{"compound": "RbS2AtO8", "space_group": "C2/m, no. 12", "method": "r2SCAN shifted to the HSE06 gap", "index of refraction at 589 nm approximately perpendicular to the bc-plane": 1.55, "real part of the refractive index for E ∥ b at 589 nm": 1.82, "RI at 589 nm (5° from the c axis)": 1.86}